Simulation summary

PtFe2 in I4_1/amd, tetragonal by DFT (r2SCAN) -> critical strain at the ideal tensile strength 20 %, c-axis ideal tensile strength σ_ideal 22.5 GPa